Calculated properties

At the GW (G0W0@r2SCAN) level, monoclinic HfVI6 [C2/m, No. 12] (+1.5% biaxial strain in the (0001) plane, other dimensions held) shows a calculated energy gap of 2.07 eV.
At the HSE06 hybrid DFT level, hexagonal GaSH [P-6m2, No. 187] shows a calculated energy gap of 0.00 eV.
At the TM level, R-Nb2O5 (+2% uniaxial strain along [010]) shows a calculated energy gap of 2.36 eV. Measurements on Nb2O5 (phase not stated) find a band gap of 3.4 eV (n-type).
At the M06-SX level, trigonal ordered Mg0.25Zn0.75Se0.5Te0.5 [P3m1, No. 156] shows a calculated energy gap of 1.53 eV.
At the HSE06 hybrid DFT level, orthorhombic VW2C2N [Amm2, No. 38] shows a calculated energy gap of 0.00 eV.
At the LDA (VWN) level, tetragonal ordered Nb0.75Ta0.25Mo [P4/mmm, No. 123] shows a calculated energy gap of 0.00 eV.
At the PBE0 level, rhombohedral ordered Hg0.4Zn0.6S [R3m, No. 160] (+2% uniaxial strain along [11-20]) shows a calculated energy gap of 2.20 eV.
At the HSE06 hybrid DFT level, monoclinic ordered Mg0.5Zn0.5S0.25Te0.5Se0.25 [Pm, No. 6] shows a calculated energy gap of 2.12 eV.